First-principles data

Experimentally, WC (P-6m2) has a mean surface energy of 2.8 J/m². The (11-20) face of hexagonal WC (5.8 Å thick film) was studied in PET-MAD-S 1.6 (machine-learned potential), where its surface energy equals 4.0 J/m².
YCd4SbS3O (Pmmm) was studied in DFT-PBE, where its density equals 5.396 g/cm³, its mean distance to the nearest neighbour equals 2.530 Å, its lattice constant a equals 4.946 Å, its lattice constant b equals 5.573 Å, its lattice constant c equals 8.624 Å and its mean distance from O to its 4 nearest neighbours equals 2.396 Å.
Ir substituting for Ru in marcasite-type RuAs2 (Pnnm) (1 in 8) was studied in DFT-r2SCAN (remark: doubtful: the moment doesn't fit the electron count, so bands are partly filled on this k-mesh), where its net spin moment of the cell equals 0.556 μB and its largest spin moment on one atom equals 0.123 μB.
Measurements on the (110) surface of GaP (F-43m) find an ionisation energy of 5.98 eV (single crystal, (110) face, 1x1 surface). The (110) face of GaP (5.8 Å thick film) was studied in WC, where its ionization potential equals 5.4 eV.
Within DFT-PBEsol, Al₆Sc₉C₂N₁₃ (#8) (distant pair) (remark: doubtful: the moment doesn't fit the electron count, so bands are partly filled on this k-mesh) is found to have a net spin moment of the cell of 0.613 μB and a largest spin moment on one atom of 0.080 μB.
A sheet of 2H-WS2 (P63/mmc) (1 layer) was studied in r²SCAN+D3(BJ), where its cleavage energy equals 0.5 J/m².
Within DFT-PBE, the (010) face of CuAgS (#63) (6.8 Å thick film) is found to have a surface energy of 0.3 J/m².
Within PBE+D3(BJ), a sheet of TiSnSe4 (P2/m) (4 layers) is found to have a mean distance to the nearest neighbour of 2.593 Å, a height between the outermost atoms of 21.01 Å and a mean spacing of the layers of 5.945 Å.
Within PBE+D3(BJ), an isolated sheet of 2H-WSSe (3L) (remark: doubtful) is found to have an electron affinity of 5.2 eV.
An isolated sheet of Sn₂SSe (#11) (2L) was studied in rev-vdW-DF2, where its cleavage energy equals 0.5 J/m².
The (111) face of vacancy-ordered double perovskite SnCs₂Br₆ (#225) (6.2 Å thick film) was studied in DFT-r2SCAN, where its calculated band gap equals 2.3 eV.
An isolated sheet of 3R-MoSe₂ (2L) was studied in rev-vdW-DF2, where its hole mass (harmonic mean over directions) equals 1.204 m_e.